Simulation summary

rev-vdW-DF2//r2SCAN+rVV10 gives α-cristobalite SiO2(101) with 4.9 Si-CH3 per nm² and adsorbed WF6 (coverage 0.61 per nm², reacted: split into WCH3F5 (with CH3 from the surface, unbound) and F (on Si), 1 W-F bond opened) (remark: not checked against measurements; other products may be lower) a reactive adsorption energy from the gas (negative if exothermic) of -0.13 eV.